{"compound": "Cu2ZnGeTe4", "space_group": "I-4", "system": "interstitial Ni", "method": "the study of a defect (r2SCAN, against HSE06's band edges)", "defect formation energy E_f (E_F at midgap, most favorable chemical potentials) [eV]": 1.58, "interstitial E_f at E_F = E_g/2 (elemental chemical potential) [eV]": 1.09}
{"compound": "YTa3N6", "space_group": "P2_1/m, #11", "system": "C interstitial (C_i)", "method": "the study of a defect (r2SCAN, against HSE06's band edges)", "defect formation energy E_f (E_F at midgap, most favorable chemical potentials) [eV]": 1.69, "interstitial E_f at E_F = E_g/2 (elemental chemical potential) [eV]": 1.05}
{"compound": "α-gallium(II) telluride", "system": "Cu interstitial (Cu_i)", "method": "the study of a defect (r2SCAN+rVV10, against HSE06's band edges)", "defect formation energy E_f (E_F at midgap, most favorable chemical potentials) [eV]": 1.53, "interstitial E_f at E_F = E_g/2 (elemental chemical potential) [eV]": 1.52}
{"compound": "scheelite VScO4", "system": "sodium-for-scandium substitution", "method": "the study of a defect (r2SCAN, against HSE06's band edges)", "defect formation energy E_f (E_F at midgap, most favorable chemical potentials) [eV]": 2.07}
{"compound": "alpha-gallium(III) nitride", "system": "Ag dopant on a Ga site (Ag_Ga)", "method": "the study of a defect (r2SCAN, against HSE06's band edges, with one trapped carrier's self-interaction removed)", "defect formation energy E_f (E_F at midgap, most favorable chemical potentials) [eV]": 5.64}
{"compound": "ZnIn4P4S", "space_group": "R3m, #160", "system": "Pt dopant on an In site (Pt_In)", "method": "the study of a defect (r2SCAN+rVV10, against HSE06's band edges)", "defect formation energy E_f (E_F at midgap, most favorable chemical potentials) [eV]": 2.57}
{"compound": "GaGeO3", "space_group": "P-31m, #162", "system": "vanadium dopant on a Ga site", "method": "the study of a defect (r2SCAN, against HSE06's band edges)", "defect formation energy E_f (E_F at midgap, most favorable chemical potentials) [eV]": 0.15}
{"compound": "9R perovskite barium metasilicate", "system": "Rh dopant on a Si site (Rh_Si)", "method": "the study of a defect (r2SCAN, against HSE06's band edges)", "defect formation energy E_f (E_F at midgap, most favorable chemical potentials) [eV]": -2.30}
{"compound": "Be2GeSiN4", "space_group": "I-4, #82", "system": "Ir dopant on a Ge site (Ir_Ge)", "method": "the study of a defect (r2SCAN, against HSE06's band edges)", "defect formation energy E_f (E_F at midgap, most favorable chemical potentials) [eV]": 5.94}
{"compound": "InGa3N4", "space_group": "Cm", "system": "Fe on Ga's site", "method": "the study of a defect (r2SCAN, against HSE06's band edges)", "defect formation energy E_f (E_F at midgap, most favorable chemical potentials) [eV]": 0.49, "formation energy of the defect on its preferred site (Fermi level at midgap, most favourable chemical potentials) [eV]": 0.49}
{"compound": "Ag3Ge5P6", "space_group": "I-43m, #217", "system": "Pd dopant on an Ag site (Pd_Ag)", "method": "the study of a defect (r2SCAN+rVV10, against HSE06's band edges)", "defect formation energy E_f (E_F at midgap, most favorable chemical potentials) [eV]": 0.81}
{"compound": "15R-zinc(II) sulfide", "system": "N dopant on a S site (N_S)", "method": "the study of a defect (r2SCAN, against HSE06's band edges)", "defect formation energy E_f (E_F at midgap, most favorable chemical potentials) [eV]": 1.46}
{"compound": "barium tetragermanate-type BaSi4O9", "space_group": "P321, #150", "system": "Cu interstitial (Cu_i)", "method": "the study of a defect (r2SCAN, against HSE06's band edges)", "defect formation energy E_f (E_F at midgap, most favorable chemical potentials) [eV]": 2.44, "interstitial E_f at E_F = E_g/2 (elemental chemical potential) [eV]": 2.44}
{"compound": "CdZnSi2P4", "space_group": "I-4, #82", "system": "Na dopant on a Cd site (Na_Cd)", "method": "the study of a defect (r2SCAN, against HSE06's band edges, with one trapped carrier's self-interaction removed)", "defect formation energy E_f (E_F at midgap, most favorable chemical potentials) [eV]": 1.16, "formation energy of the defect on its preferred site (Fermi level at midgap, most favourable chemical potentials) [eV]": 1.16}
{"compound": "BaAl4O7", "space_group": "Pnma", "system": "interstitial Cl", "method": "the study of a defect (r2SCAN, against HSE06's band edges)", "defect formation energy E_f (E_F at midgap, most favorable chemical potentials) [eV]": 2.87, "interstitial E_f at E_F = E_g/2 (elemental chemical potential) [eV]": 1.25}
{"compound": "La2MgO2Se2", "space_group": "P-4m2, #115", "system": "P dopant on a Se site (P_Se)", "method": "the study of a defect (r2SCAN, against HSE06's band edges)", "defect formation energy E_f (E_F at midgap, most favorable chemical potentials) [eV]": 0.91}
{"compound": "MgTiN2", "space_group": "R-3m", "system": "In on Ti's site", "method": "the study of a defect (r2SCAN, against HSE06's band edges)", "defect formation energy E_f (E_F at midgap, most favorable chemical potentials) [eV]": 2.72}
{"compound": "Bi12SnO20", "space_group": "I23, #197", "system": "Ag interstitial (Ag_i)", "method": "the study of a defect (r2SCAN, against HSE06's band edges)", "defect formation energy E_f (E_F at midgap, most favorable chemical potentials) [eV]": 1.87, "interstitial E_f at E_F = E_g/2 (elemental chemical potential) [eV]": 1.87}
{"compound": "AgCu3In4Te8", "space_group": "P1, #1", "system": "interstitial Cu (Cu_i)", "method": "the study of a defect (r2SCAN+rVV10, against HSE06's band edges)", "defect formation energy E_f (E_F at midgap, most favorable chemical potentials) [eV]": 1.09, "interstitial E_f at E_F = E_g/2 (elemental chemical potential) [eV]": 1.06}
{"compound": "Bi4As2Se3", "space_group": "P-3m1, #164", "system": "N interstitial (N_i)", "method": "the study of a defect (r2SCAN+rVV10, against HSE06's band edges)", "defect formation energy E_f (E_F at midgap, most favorable chemical potentials) [eV]": 3.20, "interstitial E_f at E_F = E_g/2 (elemental chemical potential) [eV]": 2.17}
{"compound": "MgZnSe2", "space_group": "Pmn21", "system": "Li on Mg's site", "method": "the study of a defect (r2SCAN+rVV10, against HSE06's band edges, with one trapped carrier's self-interaction removed)", "defect formation energy E_f (E_F at midgap, most favorable chemical potentials) [eV]": 0.07}
{"compound": "orthorhombic tantalum(V) nitride", "system": "Cu interstitial (Cu_i)", "method": "the study of a defect (r2SCAN, against HSE06's band edges)", "defect formation energy E_f (E_F at midgap, most favorable chemical potentials) [eV]": 0.38, "Cu_i formation energy (E_F at midgap, elemental Cu reference) [eV]": 0.38}
{"compound": "wolframite-type ScTaO4", "space_group": "P2/c", "system": "Zr on Ta's site", "method": "the study of a defect (r2SCAN, against HSE06's band edges, with one trapped carrier's self-interaction removed)", "defect formation energy E_f (E_F at midgap, most favorable chemical potentials) [eV]": 0.05, "formation energy of the defect on its preferred site (Fermi level at midgap, most favourable chemical potentials) [eV]": 0.05}
{"compound": "AlS", "space_group": "R3m", "system": "interstitial Co", "method": "the study of a defect (r2SCAN+rVV10, against HSE06's band edges)", "defect formation energy E_f (E_F at midgap, most favorable chemical potentials) [eV]": 1.76, "interstitial E_f at E_F = E_g/2 (elemental chemical potential) [eV]": 0.24}
{"compound": "Sr2Sc2O5", "space_group": "C2/m, #12", "system": "Ge dopant on a Sc site (Ge_Sc)", "method": "the study of a defect (r2SCAN, against HSE06's band edges)", "defect formation energy E_f (E_F at midgap, most favorable chemical potentials) [eV]": 0.63}
{"compound": "rock salt cadmium(II) oxide", "system": "As interstitial (As_i)", "method": "the study of a defect (r2SCAN, against HSE06's band edges)", "defect formation energy E_f (E_F at midgap, most favorable chemical potentials) [eV]": 0.18, "interstitial E_f at E_F = E_g/2 (elemental chemical potential) [eV]": 0.01}
{"compound": "Ca2MgO3", "space_group": "P-3m1", "system": "Ca vacancy", "method": "the study of a defect (r2SCAN, against HSE06's band edges, with one trapped carrier's self-interaction removed)", "defect formation energy E_f (E_F at midgap, most favorable chemical potentials) [eV]": -0.18}
{"compound": "tetraarsenic pentasulfide", "space_group": "P2_1/m, #11", "system": "Cu interstitial (Cu_i)", "method": "the study of a defect (r2SCAN+rVV10, against HSE06's band edges)", "defect formation energy E_f (E_F at midgap, most favorable chemical potentials) [eV]": 0.81, "interstitial E_f at E_F = E_g/2 (elemental chemical potential) [eV]": 0.24}
{"compound": "tri-alpha-PbO2-type zinc tantalate", "system": "Ag interstitial (Ag_i)", "method": "the study of a defect (r2SCAN, against HSE06's band edges)", "defect formation energy E_f (E_F at midgap, most favorable chemical potentials) [eV]": 2.56, "interstitial E_f at E_F = E_g/2 (elemental chemical potential) [eV]": 2.56}
{"compound": "LuTa3O9", "space_group": "P2_1/m, #11", "system": "Ag interstitial (Ag_i)", "method": "the study of a defect (r2SCAN, against HSE06's band edges)", "defect formation energy E_f (E_F at midgap, most favorable chemical potentials) [eV]": 1.01, "interstitial E_f at E_F = E_g/2 (elemental chemical potential) [eV]": 1.01}
{"compound": "Au2(SeO3)2(SeO4)", "space_group": "Cmc2_1, #36", "system": "P dopant on a Se site (P_Se)", "method": "the study of a defect (r2SCAN+rVV10, against HSE06's band edges)", "defect formation energy E_f (E_F at midgap, most favorable chemical potentials) [eV]": 1.34}
{"compound": "defect chalcopyrite zinc gallium selenide", "system": "Mg dopant on a Ga site (Mg_Ga)", "method": "the study of a defect (r2SCAN+rVV10, against HSE06's band edges, with one trapped carrier's self-interaction removed)", "defect formation energy E_f (E_F at midgap, most favorable chemical potentials) [eV]": 0.36}